Calculated properties

ScHfZr2N in #123; r²SCAN; CIELAB lightness L* 72; CIELAB a* 5; CIELAB b* -4; chroma (C*ab) 7
YNi2Ga5 in #71; r²SCAN; bare intraband plasma frequency ħω_p 5.25 eV; minimum principal-axis bare plasma energy ħω_p,min 4.82 eV; lowest plasmon energy 14.62 eV; opaque-surface solar absorptance α_sol 40 %; fraction of daylight transmitted by a 10-nm-thick film 18 %; width of the hyperbolic frequency range 0.00 eV